Simulation summary

Crystal, Space group, Theory, Result
BiFe(BO3)2, R-3, r²SCAN+U, volume 10.8 Å³ per atom
Li4TlSbO6, No. 12, r2SCAN meta-GGA, energy above hull 20 meV/atom; cohesive energy 4.09 eV/atom; density 6.12 g/cm³; formation energy with spin-orbit coupling -1.743 eV/atom